Simulation summary

At the WC level, HgV (Pm-3m) (remark: not the ground state; doubtful: it includes the strain energy of another functional's geometry) shows an energy per atom referenced to the P21/m structure of 208.5 meV per atom.
According to HSE03, Ta4NbSe10 (Cm) has a density of electronic states g(E) within roughly 0.4 eV on either side of the Fermi level of 0.496 states/eV per atom.
At the PET-OMat-S (machine-learned potential) level, CaSc2Te4 (I422) (remark: doubtful: the cell is unstable against strain in DFT) shows a second-order elastic constant C11 of 15.47 GPa, a second-order elastic constant C12 of 28.49 GPa, a second-order elastic constant C13 of 12.21 GPa, a second-order elastic constant C33 of 75.23 GPa and a second-order elastic constant C44 of -9.75 GPa.
According to PBE0@PBE, In2SSe (P-6m2) has a computed energy gap of 1.93 eV.